{"compound": "slab model of the orthorhombic Pca21 ZrO2 (100) surface (free-standing, 6 cation layers)", "system": "polar axis c, 1×2 cell, bare, doped with 1 Sr for Zr and 1 O vacancy per 51 Å² cell, dopants in the second cation layer", "method": "r2SCAN on r2SCAN+rVV10 geometries", "remark": "not checked against measurements; includes a move of the O vacancy to the surface", "solution energy (taking up rock-salt SrO and giving off monoclinic ZrO2) [eV per Sr]": 0.698, "change on doping in the vacuum-level step (face near the dopants minus far face) [eV]": -0.20}